## monoclinic Re3WON7H4 (No. 6)
the RPA on parting layers (on PBEsol's orbitals, with r2SCAN+rVV10's spacing and relaxation) results
exfoliation energy by the RPA: 110.1 meV/Å²

## orthorhombic BiHSe2O6 (No. 36)
the RPA on parting layers (on PBEsol's orbitals, with r2SCAN+D4's spacing and relaxation) results
exfoliation energy by the RPA: 7.5 meV/Å²

## monoclinic ReMoON3H2 (No. 6)
the RPA on parting layers (on PBEsol's orbitals, with r2SCAN+rVV10's spacing and relaxation) results
exfoliation energy by the RPA: 94.1 meV/Å²

## WS2 (P-62c)
the RPA on parting layers (on PBEsol's orbitals, with r2SCAN+D4's spacing and relaxation) results
exfoliation energy by the RPA: 15.2 meV/Å²

## monoclinic SnHPO3 (No. 9)
the RPA on parting layers (on PBEsol's orbitals, with r2SCAN+rVV10's spacing and relaxation) results
exfoliation energy by the RPA: 15.6 meV/Å²

## monoclinic CdN2H6F2 (No. 5)
the RPA on parting layers (on PBEsol's orbitals, with r2SCAN+D4's spacing and relaxation) results
exfoliation energy by the RPA: 47.2 meV/Å²

## alpha-GeSe (No. 62)
the RPA on parting layers (on PBEsol's orbitals, with r2SCAN+D4's spacing and relaxation) results
exfoliation energy by the RPA: 28.5 meV/Å²

## monoclinic BiInO4H2 (No. 8)
the RPA on parting layers (on PBEsol's orbitals, with r2SCAN+rVV10's spacing and relaxation) results
exfoliation energy by the RPA: 47.6 meV/Å²